## c-In₂O₃, N(O)-N(O), charge +1, spin 1/2, about C2 symmetry, nucleus: In with 4 O at 2.12 to 2.16 Å and 2 N at 2.22 Å, 2.22 Å from the atom with the most spin
r2SCAN on HSE06 geometries results
remark: the isotropic part lacks core polarization
¹¹⁵In isotropic hyperfine constant: -419 MHz
anisotropic ¹¹⁵In hyperfine interaction constant b (A∥ = a + 2b): 23.3 MHz